Computed values

Within DFT-r2SCAN, Y₂ZnS [Cmcm] is found to have a mean Bader basin volume V_Bader of Y of 17.0 Å^3, a mean Bader basin volume V_Bader of Zn of 27.6 Å^3 and a mean Bader basin volume V_Bader of S of 27.8 Å^3.